Calculations on Ir2FeGa (space group I4/mmm) with r2SCAN yield a mean Bader basin volume (Ir) of 17.9 Å³, a mean Bader basin volume (Fe) of 9.2 Å³ and a mean Bader basin volume (Ga) of 9.9 Å³.
With r2SCAN+U, we obtain for double perovskite Sr$_2$FeSbO$_6$ (space group No. 14) a mean Bader basin volume (Sr) of 15.7 Å³, a mean Bader basin volume (Fe) of 7.4 Å³, a mean Bader basin volume (Sb) of 8.6 Å³ and a mean Bader basin volume (O) of 12.9 Å³.
With r2SCAN+rVV10, we obtain for C14H10ClN3S (space group P-1) a mean Bader basin volume (C) of 10.5 Å³, a mean Bader basin volume (H) of 6.4 Å³, a mean Bader basin volume (N) of 13.6 Å³, a mean Bader basin volume (S) of 31.2 Å³ and a mean Bader basin volume (Cl) of 30.8 Å³.
Calculations on Rb$_2$SiSe$_4$ (space group No. 12) with r2SCAN+rVV10 yield a mean Bader basin volume (Rb) of 29.1 Å³, a mean Bader basin volume (Si) of 8.3 Å³ and a mean Bader basin volume (Se) of 39.0 Å³.
With r2SCAN, we obtain for VPd$_4$Pt$_3$ (space group No. 59) a mean Bader basin volume (V) of 9.2 Å³, a mean Bader basin volume (Pd) of 14.9 Å³ and a mean Bader basin volume (Pt) of 16.4 Å³.
With r2SCAN+rVV10, we obtain for C$_{24}$H$_{16}$HgMn$_2$N$_4$S$_6$Sb$_2$ (space group No. 2) a mean Bader basin volume (S) of 30.7 Å³.
With r2SCAN, we obtain for AuAs$_2$ (space group No. 15) a mean Bader basin volume (Au) of 23.3 Å³ and a mean Bader basin volume (As) of 21.1 Å³.
With r2SCAN, we obtain for Mg$_2$(AsO$_4$)F (space group No. 9) a mean Bader basin volume (Mg) of 4.9 Å³, a mean Bader basin volume (As) of 7.3 Å³, a mean Bader basin volume (O) of 15.3 Å³ and a mean Bader basin volume (F) of 14.9 Å³.